Calculated properties

ωB97M-V//ωB97X-D3(BJ) run on gas-phase dissociative ionization e⁻ + Sn(nBu)Cl3 → Sn(nBu)Cl2⁺ + Cl + 2 e⁻ (remark: not checked against measurements) finished: 0 K thermochemical limit for the reaction = 11.07 eV
CCSD(T)//ωB97X-D3(BJ) run on process MoClBr3(g) + e⁻ → MoClBr2(g) + Br⁺(g) + 2e⁻ (remark: not checked against measurements; some of this molecule's thresholds have a large triples correction) finished: 0 K thermochemical limit for the reaction = 14.47 eV
B2GP-PLYP-D3(BJ)//ωB97X-D3(BJ) run on gas-phase ion-pair dissociation e⁻ + GeFCl → GeF⁺ + Cl⁻ + e⁻ (remark: not checked against measurements) finished: 0 K thermochemical limit for the reaction = 8.15 eV
B2GP-PLYP-D3(BJ)//ωB97X-D3(BJ) run on the gas-phase dissociative electron attachment e⁻ + PH2Me → PH2⁻ + CH3 (remark: not checked against measurements) finished: 0 K thermochemical limit for the reaction = 1.81 eV
r²SCAN-D4//ωB97X-D3(BJ) run on dissociative attachment process e + ReO2(NH2) → O + ReO(NH2)⁻ in the gas phase (remark: not checked against measurements; a ground state's spin is unsure) finished: 0 K thermochemical limit for the reaction = 6.17 eV
CCSD(T)//ωB97X-D3(BJ) run on gas-phase dissociative electron attachment e⁻ + AlH(NEt2) → Al(NEt2) + H⁻ (remark: not checked against measurements) finished: 0 K thermochemical limit for the reaction = 1.05 eV
r²SCAN-D4//ωB97X-D3(BJ) run on electron-impact cracking of PbBr3 gas to PbBr2⁺ + Br + 2e⁻ (remark: not checked against measurements) finished: 0 K thermochemical limit for the reaction = 10.31 eV
B2GP-PLYP-D3(BJ)//ωB97X-D3(BJ) run on gas-phase ion-pair formation e⁻ + GaHEt2 → GaEt2⁺ + H⁻ + e⁻ (remark: not checked against measurements) finished: 0 K thermochemical limit for the reaction = 8.54 eV